First-principles data

Cs$_2$PoI$_6$ (#87); HSEsol; calculated E$_{gap}$: 2.27 eV
Be2Zn2Se3S (Cm); r²SCAN; m$_h$* (harmonic average over directions): 0.399 m_0; frequency of the highest optical mode at Γ in the computed cell: 525.5 cm^-1; ΔH$_{mix}$ relative to BeZnSe$_2$ (Cm) and BeZnS$_2$ (Cm): 13.58 meV per atom
GaAlNAs (P3m1); PET-OMat-S (machine-learned potential); average volume per atom: 17.0 Å³/atom
wurtz-kesterite Ag$_2$ZnSiS$_4$, +3% (010) biaxial strain; HSE; calculated E$_{gap}$: 2.72 eV [experiment: unstrained Ag2ZnSiS4 (monoclinic, Pc): band gap = 3.28 eV (direct)]